| Crystal | Space group | System | Method | Remark | Result | experiment |
|---|---|---|---|---|---|---|
| trigonal IrRuMoO6 | #156 | - | hybrid DFT (HSE06) | doubtful: it includes the strain energy of another functional's geometry | E_form -1.03 eV atom⁻¹ | - |
| CoNi2Sb8 | P-1 | - | PBEsol+DMFT | - | largest screened d-shell local moment in the paramagnetic phase 0.067 μ_B; max. d-shell μ_inst 1.316 μ_B; quasiparticle mass renormalization 1.124 | - |
| W2AlInS8 | C2/m | C2/m order with 0% unlike pairs | SevenNet-0 (machine-learned potential) | - | V/N 20.8 Å³ per atom | - |
| MnZnGa4O8 | F-43m | +2% biaxial strain in the (111) plane | TASK | - | theoretical band-gap energy 2.30 eV | - |
| tetragonal AuZnNi8Sc2 | #115 | - | DFT (r2SCAN) | - | V/N 12.7 Å³ per atom | - |
| hexagonal BaSb | #194 | - | DFT-PBEsol | - | E_form -0.97 eV atom⁻¹ | - |
| trigonal Ru3Ir3Ti2 | #164 | - | SCAN | - | theoretical band-gap energy 0.00 eV | - |
| CaAuP | I-4m2 | - | PET-OMat-S (machine-learned potential) | without LO-TO splitting | highest-frequency Γ mode without LO–TO splitting 360 1/cm | - |
| trigonal MnBa2O3 | #164 | under 4 GPa | SCAN | - | highest spin moment of any atom 4.529 μ_B | - |
| tetragonal CaTiO3 (calcium titanium oxide) | #127 | - | hybrid DFT (HSE06) | - | theoretical Eg (direct) 3.696 eV; median optical excitation energy 8.433 eV | CaTiO3 (orthorhombic perovskite, Pnma): smallest direct gap = 3.5 eV (Gamma-Gamma, approximate) |
| orthorhombic Sn3GeO8 | #47 | +1% biaxial strain parallel to (010) | DFT (r2SCAN) | - | CBM effective mass 0.20 m_e | - |
| tetragonal GaIn4Sb4As | #119 | - | MACE-MPA-0 (machine-learned potential) | - | elastic stiffness coefficient c44 27.67 GPa; Poisson's ratio (Hill) 0.310; empirically estimated Vickers hardness 2.934 GPa; polycrystalline longitudinal elastic wave velocity vl 3.611 km s⁻¹; transverse elastic wave velocity in the polycrystal 1.895 km s⁻¹; ΘD (elastic) 195.8 K | - |
| orthorhombic ZnCdBeSe3 | #44 | -3.6% uniaxial deformation along [010], cell otherwise fixed | mBEEF | - | elastic strain energy 11.36 meV/atom; axial stress under uniaxial loading (tensile positive) -4.447 GPa | - |
| tetragonal CuGaSe2 (copper gallium selenide) | #84 | - | hybrid DFT (HSE06) | - | mass density 4.046 g/cm^3; mean NN distance 2.322 Å; unit-cell parameter a 6.144 Å; lattice constant c 6.332 Å; Cu-site bond length averaged over the 2 nearest neighbours 2.283 Å | CuGaSe2 (chalcopyrite, I-42d): density = 5.56 g/cm³ |
| MnCo4Al5 | P4/mmm | -0.75% uniaxial strain along [100] | DFT-PBEsol | - | net magnetization 0.18 Bohr magnetons per atom | - |
| orthorhombic Pd4ZrTi2Ge2Si2 | #71 | - | DFT (r2SCAN) | - | near-Fermi-level density of states (DOS, window half-width ≈ 0.4 eV) 0.506 states/eV per atom | - |